Calculated properties

crystal  space group  case  theory  result
orthorhombic LiEuPSe$_{4}$  Ama2  -  r²SCAN+rVV10  bulk modulus B$_{0}$ 30 GPa
Sc2IrPd3Si4  P-4m2  -  r²SCAN  L* value 77; CIELAB red-green coordinate a* 0.00; CIE b* 2; metric chroma C*$_{ab}$ 2
Pb(AsF6)F  P-1  -  r²SCAN+rVV10  electron density-of-states effective mass 1.2 m₀; electron effective density of states (Nc) at 300 K 3.2e+19 per cm³; energy separation between the two lowest conduction bands 0.53 eV; valence-band hole effective mass 5.5 m₀; hole density-of-states effective mass 5.9 m₀; valence band effective density of states N$_{v}$ at 300 K 3.6e+20 per cm³
monoclinic C$_{6}$H$_{6}$CuIN$_{2}$O  P2$_{1}$/c  -  r²SCAN+rVV10  unsigned quadrupole coupling constant (QCC) of O 8.52 MHz; maximum oxygen nuclear quadrupole resonance (NQR) frequency 2.48 MHz; V$_{zz}$ at the I nucleus 26.4 ×10²¹ V/m²; η$_{Q}$(I) 0.96; unsigned quadrupole coupling constant (QCC) of I 439 MHz; maximum iodine nuclear quadrupole resonance (NQR) frequency 117 MHz
orthorhombic Ra$_{3}$SrTe$_{4}$  Cmmm  -  r²SCAN+rVV10  effective mass of holes in the b direction 0.71 m₀; hole eff. mass (c direction) 0.73 m₀; hole eff. mass (a direction) 0.75 m₀
orthorhombic LaMg$_{5}$Ni  Cmcm  -  r²SCAN  second-order elastic constant C$_{44}$ 24.5 GPa; second-order elastic constant C$_{55}$ 48.9 GPa; second-order elastic constant C$_{66}$ 30.3 GPa
Mn2Ni9As  P4/mmm  -  r²SCAN  computed energy gap 0.0 eV
monoclinic WAl$_{3}$  C2/m  -  r²SCAN  Im ε$_{inter}$ at ħω = 0.5 eV 11; Im ε$_{inter}$ at ħω = 0.75 eV 12; Im ε$_{inter}$ at ħω = 1 eV 14; Im ε$_{inter}$ at ħω = 1.25 eV 15; Im ε$_{inter}$ at ħω = 1.5 eV 18; Im ε$_{inter}$ at ħω = 2 eV 18
triclinic Sr$_{4}$ZnIr$_{3}$O$_{12}$  P-1  -  r²SCAN  Sr 4d partial density of states at the Fermi level per eV per Sr atom 0.021; Zn 3d partial density of states at the Fermi level per eV per Zn atom 0.005; Ir 5d partial density of states at the Fermi level per eV per Ir atom 0.55; O 2p partial density of states at the Fermi level per eV per O atom 0.095
Li2ReO3  R-3c  -  HSE06  computed minimum direct energy gap 2.78 eV
cubic Rb$_{3}$VSe$_{4}$  I-43m  -  r²SCAN+rVV10  mean atomic volume 34 Å³ per atom
monoclinic Pd$_{2}$Au$_{6}$Bi  C2/m  -  r²SCAN  reflectance at 450 nm 55 %; reflectance at 550 nm 58 %; reflectance at 633 nm 63 %; reflectance at 650 nm 64 %
monoclinic TiNb$_{10}$  C2/m  -  r²SCAN  Ti 3d partial density of states at the Fermi level per eV per Ti atom 1.72; Nb 4d partial density of states at the Fermi level per eV per Nb atom 1.19
Ba5SbP2  I4/mcm  -  r²SCAN+rVV10  total spin moment (SOC included) 0.97 μB per formula unit
CuNiCr2O8  C2/m  -  r²SCAN+U  bandgap pressure coefficient α$_{P}$ -39.1 meV/GPa; computed volume deformation potential of the band gap a$_{V}$ 2.62 eV; computed dE_g^dir/d ln V 2.71 eV; volume scaling exponent of the magnetic moment 0.05; bulk modulus 67.0 GPa
orthorhombic BaN$_{2}$F  Pmmn  -  r²SCAN  mean Ba Bader volume 23.8 Å3; mean N Bader volume 15.1 Å3; mean F Bader volume 14.9 Å3
tetragonal Sr$_{11}$Ge$_{4}$N$_{6}$  P4/nbm  -  r²SCAN  energy above the ground-state hull 8 meV per atom; cohesive energy E$_{c}$ 3.80 eV per atom; mass per unit volume 4.48 g/cm³
orthorhombic CuMgPdO$_{4}$  Imma  -  r²SCAN+U  mean atoms-in-molecules (AIM) charge on Cu 1.22 e; mean atoms-in-molecules (AIM) charge on Mg 1.75 e; mean atoms-in-molecules (AIM) charge on Pd 1.51 e; mean atoms-in-molecules (AIM) charge on O -1.12 e
Fr5Sb2Br12  C2/m  -  r²SCAN+rVV10  mean Fr Bader volume 42.9 Å3; mean Sb Bader volume 19.0 Å3; mean Br Bader volume 39.6 Å3
tetragonal BaCa$_{2}$LaPd  P4/mmm  -  r²SCAN  mean atoms-in-molecules (AIM) charge on Ba 0.60 e; mean atoms-in-molecules (AIM) charge on Ca 1.13 e; mean atoms-in-molecules (AIM) charge on La 0.04 e; mean atoms-in-molecules (AIM) charge on Pd -2.90 e
tetragonal ordered Hf$_{0.5}$Zr$_{0.5}$Au$_{2}$  P4/mmm  -  r²SCAN  unscreened Drude plasma energy 2.88 eV; minimum Drude plasma frequency over polarization directions 2.35 eV; lowest bulk plasmon energy 11.07 eV; total solar absorptance of an opaque surface 50 %; light transmittance τ$_{v}$ of a 10 nm layer 20 %; spectral width of the indefinite-permittivity range 0.00 eV
hexagonal TmCuSn  P6$_{3}$/mmc  -  r²SCAN  mean Tm Bader volume 16.5 Å3; mean Cu Bader volume 17.8 Å3; mean Sn Bader volume 28.4 Å3
Gd2Ti2O7  C2/m  155Gd Mössbauer spectrum  r²SCAN  Gd Mössbauer isomer shift with respect to a source in SmPd$_{3}$ 0.51 mm/s; Gd quadrupole interaction eQV_zz 5.61 mm/s; V$_{zz}$ at the Gd nucleus 12.7 ×10²¹ V/m²; η$_{Q}$(Gd) 0.99
Li6CrH8  Fm-3m  -  r²SCAN  volume-specific absorption cross-section σ$_{abs}$/V of a small sphere in H₂O (400–700 nm) 6.0 μm²/μm³; volume-specific absorption cross-section σ$_{abs}$/V of a small sphere in H₂O (700–1350 nm) 14 μm²/μm³